Simulation summary

formula & space group & functional & remark & electron band mass [m₀] \\
\hline
AgGaP$_{2}$Se$_{4}$S$_{2}$ & C2, no. 5 & LDA & - & 0.19 \\
SbTeS & C2/m & PBEsol & - & 0.27 \\
Ga$_{4}$PAsSb$_{2}$ & I-4, no. 82 & LDA & - & 0.03 \\
sodium potassium thallium bromide NaKTl$_{2}$Br$_{4}$ & Cmmm, no. 65 & MS1 & doubtful & 0.36 \\
Sc$_{2}$S$_{2}$Te & Immm, no. 71 & LDA & - & 0.68 \\
Ca$_{4}$TeSeF$_{4}$ & Cmmm, no. 65 & WC & doubtful & 1.36 \\
MgYNO & Pmc2$_{1}$, no. 26 & BEEF-vdW & - & 0.31 \\
zinc gallium selenide ZnGa$_{2}$Se$_{2}$ & R-3m, no. 166 & r2SCAN & - & 0.15 \\
Mg2Zn4Se5Te & P3m1 & vdW-DF & - & 0.13 \\
CdAgPO$_{4}$ & I-4, no. 82 & PBEsol & - & 0.40 \\
indium gallium aluminum oxide InGa$_{2}$AlO$_{6}$ & R-3, no. 148 & HLE16 & - & 0.35 \\
CsPbO6I & P312 & mBEEF & - & 0.56 \\
Li$_{2}$IBr & I-42d, no. 122 & PBEsol & - & 0.36 \\
cadmium mercury zinc sulfide Cd$_{2}$HgZnS$_{4}$ & P3m1, no. 156 & LMBJ & - & 0.24 \\
Rb$_{2}$Mg$_{2}$AsSb & P4mm, no. 99 & PBEsol & - & 0.14 \\
zinc cadmium antimonide ZnCd$_{3}$Sb$_{8}$ & P1, no. 1 & PBEsol+D3(BJ) & - & 0.13 \\